First-principles data

Formula & Symmetry & Case & Functional & Remark & Result \\
\hline
Ti3SiC2 & P63/mmc & Fe migration by the vacancy mechanism, on Si's site, paired with a vacancy of Si & r2SCAN & not checked against measurements; a lower path may be missing; activation energies built on it missed their lab check & E$_{m}$ in the (001) plane 0.77 eV; maximum saddle-point energy of the dopant-moving jumps, with the lowest dopant–vacancy pair as zero 0.68 eV \\
ScAl & Pm$\bar{3}$m, no. 221 & vacancy-assisted Ti migration, on Sc's site, paired with a vacancy of Sc & r2SCAN & not checked against measurements; the whole cell distorts, so it may depend on the cell's size; activation energies built on it missed their lab check & activation energy for migration in three dimensions 1.75 eV; maximum saddle-point energy of the dopant-moving jumps, with the lowest dopant–vacancy pair as zero 1.75 eV \\
HfC & Fm-3m & Cd migration by the vacancy mechanism, on Hf's site, paired with a vacancy of Hf & r2SCAN & not checked against measurements; a lower resting form isn't counted; a lower path may be missing; activation energies built on it missed their lab check & activation energy for migration in three dimensions 4.40 eV; maximum saddle-point energy of the dopant-moving jumps, with the lowest dopant–vacancy pair as zero 3.52 eV \\
Mo surface vacancy of Si-terminated MoSi$_{2}$(101) in the C11b structure & - & ideal cut, lowest-energy termination & RPBE & the same calculation in r2SCAN missed its lab check on pure metals' adatoms; its lowest form is Si vacancy plus Si on Mo's site; a lower path may exist; may depend on the cell's size; may not be converged with the cell's size; uses lower magnetic states in which it wasn't relaxed; this ideal face wouldn't be stable in equilibrium & E$_{m}$ (∥ [010]) 2.40 eV; sum of formation and migration energies for diffusion along [010], stoichiometric composition at 300 °C 3.00 eV; diffusion barrier along [010] measured from the lowest-energy metastable state on the pathway 2.36 eV; transition-state energy relative to the unreconstructed defect for migration along [010] 2.06 eV; migration energy E$_{m}$ for motion across [010] 3.65 eV; E$_{a}$ of diffusion ⊥ [010], formation energy included, stoichiometric crystal at 300 °C 4.25 eV \\
diffusion of the interstitial H along the (10-12) twin boundary in WC-type TaN & - & - & PBEsol & not checked against measurements & activation energy for migration along [1$\bar{2}$10] 0.54 eV; activation energy for migration along [10$\bar{1}$$\bar{1}$] 2.31 eV; migration barrier along the easiest direction, referenced to bulk -1.13 eV; migration barrier in the easiest direction minus the bulk's, plus the segregation energy -2.46 eV \\
CoSi$_{2}$ & Fm$\bar{3}$m, no. 225 & vacancy-assisted Y migration, on Co's site, paired with a vacancy of Co & RPBE on r²SCAN geometries & not checked against measurements; activation energies built on it missed their lab check & activation energy for migration in three dimensions 2.49 eV; maximum saddle-point energy of the dopant-moving jumps, with the lowest dopant–vacancy pair as zero 2.59 eV \\
Ta2AlC & P63/mmc & Pt migration by the vacancy mechanism, on Al's site, paired with a vacancy of Al & RPBE on r²SCAN geometries & not checked against measurements; activation energies built on it missed their lab check & E$_{m}$ in the (001) plane 0.60 eV; maximum saddle-point energy of the dopant-moving jumps, with the lowest dopant–vacancy pair as zero 0.57 eV \\
diffusion of the pair of substitutional Mn and a vacancy on Al sites in bulk CsCl-type RhAl & - & - & PBEsol & not checked against measurements & activation barrier for migration 2.79 eV \\
diffusion of the pair of substitutional W and a vacancy on Al sites in bulk Al3Sc & - & - & PBEsol & the same calculation in r2SCAN missed its lab check & activation barrier for migration 2.22 eV \\
Ti$_{2}$N & P4$_{2}$/mnm, no. 136 & vacancy-assisted vanadium migration, on Ti's site, paired with a vacancy of Ti & r2SCAN & not checked against measurements; activation energies built on it missed their lab check & activation energy for migration in three dimensions 2.73 eV; maximum saddle-point energy of the dopant-moving jumps, with the lowest dopant–vacancy pair as zero 2.73 eV \\
ZrSi$_{2}$ & Cmcm, no. 63 & diffusion of interstitial Cr, axes c < a < b & PBEsol on r²SCAN geometries & not checked against measurements & E$_{m}$ in the (010) plane 3.68 eV; E$_{m}$ (3D), upper bound 5.82 eV; formation energy of the highest transition state for Cr migration, referenced to bulk Cr 4.12 eV \\
TaB2 & P6/mmm & Rh migration by the interstitial mechanism & r2SCAN & not checked against measurements; the ideal crystal is unstable in this method & E$_{m}$ in the (001) plane 4.23 eV; E$_{m}$ (3D), upper bound 4.35 eV; formation energy of the highest transition state for Rh migration, referenced to bulk Rh 9.81 eV; relative energy of the true interstitial configuration, referenced to the most stable configuration with the atom on a host site 4.07 eV; migration barrier for purely interstitial diffusion, without occupying a host lattice site 0.18 eV \\
Re & P6$_{3}$/mmc, no. 194 & vacancy-assisted Zn migration, on Re's site, paired with a vacancy of Re & PBEsol on r²SCAN geometries & not checked against measurements & activation energy for migration in three dimensions 1.84 eV; maximum saddle-point energy of the dopant-moving jumps, with the lowest dopant–vacancy pair as zero 1.27 eV; solute–vacancy binding enthalpy at 0 K (positive when the pair is bound) 0.22 eV \\
diffusion of the interstitial H along the coincidence interface of RuAl(110) with O-terminated α-quartz SiO2(0001) & - & matched at 10:6 surface cells, rotated by 0°, SiO2 strained by 1.1% and -1% & RPBE & the same calculation in r2SCAN missed its lab check; an idealized interface; some host atoms leave their sites in the lowest form; not relaxed in its magnetic state; the interface was relaxed in a higher electronic state & activation energy for migration along [001] 1.07 eV; activation energy for migration along [1$\bar{1}$0] 0.92 eV; migration barrier along the easiest direction, referenced to bulk 0.73 eV; migration barrier in the easiest direction minus the bulk's, plus the segregation energy -0.32 eV \\
ZrSiO$_{4}$ & I4$_{1}$/amd, no. 141 & diffusion of interstitial C, path: the lowest for long-range travel along one line, charge -2 & PBEsol & not checked against measurements & migration energy ΔE$_{m}$ 1.33 eV \\
RhSi & Pnma, no. 62 & vacancy-assisted Ta migration, on Rh's site, paired with a vacancy of Rh, axes b < a < c & PBEsol on r²SCAN geometries & not checked against measurements; an upper bound; activation energies built on it missed their lab check & E$_{m}$ along [010] 2.87 eV; upper-bound migration barrier for diffusion in the (001) plane 3.15 eV; E$_{m}$ (3D), upper bound 3.49 eV; maximum saddle-point energy of the dopant-moving jumps, with the lowest dopant–vacancy pair as zero 2.09 eV \\